DFT results

Calculations on HfPd₂In (P4/mmm) with WC yield a N(E) within ~0.4 eV of EF of 0.501 states/eV per atom.

With GGA-PBEsol, we obtain for a neutral Zn-on-Al antisite (Zn_{Al}) in CaZn₂AlSi (I4̄m2) (25-atom cell) a N(E) within ~0.4 eV of EF of 0.235 states/eV per atom.

Calculations on CuSnSb₂ (I4̄2d) with GGA-PBEsol yield a N(E) within ~0.4 eV of EF of 0.456 states/eV per atom.

With optPBE-vdW, we obtain for a neutral vacant La site (Va_{La}) (next to 2 Pt, 1 Rh and 3 Te) in La₄RhPtTe₂ (P2/m) (32-atom cell) a N(E) within ~0.4 eV of EF of 0.625 states/eV per atom.

Calculations on Mn substituting for Co (next to 4 Co and 4 Ir) in IrCo2Ga (F-43m) (1 in 16) with GGA-PBEsol yield a N(E) within ~0.4 eV of EF of 1.019 states/eV per atom, a spin polarization near EF of -56.10 % and a maximum spin magnetic moment on a single atom of 3.111 μ_B.

With GGA-PBEsol, we obtain for In replacing Ga (In_{Ga}) in Fe₄GaAl₅ (P4/mmm) (1 in 4) a N(E) within ~0.4 eV of EF of 0.913 states/eV per atom, a spin polarization near EF of -36.46 % and a maximum spin magnetic moment on a single atom of 0.936 μ_B.

Calculations on Ta₅Se₈ (C2/m) with HSE06 yield a N(E) within ~0.4 eV of EF of 0.358 states/eV per atom.

Calculations on Ir3Pt2Ni (P-1) with MS0 yield a N(E) within ~0.4 eV of EF of 1.185 states/eV per atom.

Calculations on Mg₂Co₄AsP₃ (Amm2) with GGA-PBEsol yield a N(E) within ~0.4 eV of EF of 0.600 states/eV per atom, a VRH shear modulus G of 57.30 GPa, an E_Hill of 152.9 GPa, a max. Γ phonon freq. (computed cell) of 477.9 cm⁻¹, an energy relative to the composition-weighted average of MgCo₂P₂ and MgCo₂As₂ in their I4/mmm forms of 10.38 meV atom⁻¹ and an isotropic Poisson ratio (VRH) of 0.334.

With HSE06, we obtain for bcc Ta a N(E) within ~0.4 eV of EF of 1.082 states/eV per atom.

With LDA, we obtain for neutral interstitial Ca (Caᵢ) in Ca₆Mg₂N (Fm3̄m) (36-atom cell) a N(E) within ~0.4 eV of EF of 0.807 states/eV per atom.

Calculations on a neutral P-on-Al antisite (P_{Al}) in Ti₆Al₂P (P6̄2m) (54-atom cell) with HISS yield a N(E) within ~0.4 eV of EF of 0.481 states/eV per atom.

With r²SCAN, we obtain for MgNi (P6₃/mmc) a N(E) within ~0.4 eV of EF of 0.716 states/eV per atom.

With HSE06, we obtain for Co replacing Ge (Co_{Ge}) in A15 Cr₃Ge (1 in 8) a N(E) within ~0.4 eV of EF of 0.575 states/eV per atom.

With r²SCAN, we obtain for neutral interstitial Sb (Sbᵢ) in SnSb₁₁ (P3m1) (48-atom cell) a N(E) within ~0.4 eV of EF of 0.294 states/eV per atom.

Calculations on Sr substituting for Ca in CaSi2 (I41/amd) (1 in 18) with MS-PBEl yield a N(E) within ~0.4 eV of EF of 0.267 states/eV per atom.

With HISS, we obtain for Sn replacing Ga (Sn_{Ga}) (4-fold site) in Ca₂ZnGa₃Al₄ (P4̄m2) (1 in 12) a N(E) within ~0.4 eV of EF of 0.182 states/eV per atom.

Calculations on W replacing Si (W_{Si}) in γ-Nb₅Si₃ (16.7% W) with WC yield a N(E) within ~0.4 eV of EF of 0.794 states/eV per atom.

Calculations on Bi₄Se₂S (C2/m) with SCAN+rVV10 yield a N(E) within ~0.4 eV of EF of 0.145 states/eV per atom.

Calculations on Sn substituting for Ga in Hf4FeGa (P4/mcc) (1 in 4) with LDA yield a N(E) within ~0.4 eV of EF of 1.079 states/eV per atom.

With LDA, we obtain for In replacing Ti (In_{Ti}) (site 1 of 6) in Magnéli phase Ti₅O₉ (1 in 10) a N(E) within ~0.4 eV of EF of 0.508 states/eV per atom, a spin polarization near EF of 15.73 %, a cell spin magnetic moment of 1.592 μ_B and a maximum spin magnetic moment on a single atom of 0.334 μ_B.

Calculations on Ta₂TiC₃ (P3̄m1) with HSE06 yield a N(E) within ~0.4 eV of EF of 0.254 states/eV per atom.

With HSE06, we obtain for Ge substituting for Si in Ti3SiO (Cmcm) (1 in 6) a N(E) within ~0.4 eV of EF of 0.305 states/eV per atom.

With EV93, we obtain for a neutral Al-on-Co antisite (Al_{Co}) (site 3 of 3) in FeCo₅Al₆ (Cmmm) (36-atom cell) a N(E) within ~0.4 eV of EF of 0.390 states/eV per atom.